formula	case	method	remark	Si 2p3/2 BE (vs. E_vac of the adsorbate-free surface, one-point calibration to experiment) [eV]	Si 2p3/2 relative binding energy (substrate line set to zero) [eV]	initial-state contribution to the Si 2p3/2 core-level shift relative to the substrate peak [eV]	final-state (screening) contribution to the Si 2p3/2 binding energy shift from the substrate line [eV]
Si(100)-(2×1):H with H–Si–Si–H dimers	surface Si atom (bonded to 3 Si, and to Hf of the adsorbate; 0.1 Å above the adsorbate-free surface's top heavy atom) beside the adsorbed product of the step Si-H* + HfI4 → Si-HfI3* + HI, at a coverage of 0.85/nm²	r2SCAN ΔSCF on r2SCAN+rVV10 geometries	its lab check passed, but had no case like this; the product may have lower forms	103.61	-0.24	-0.26	0.02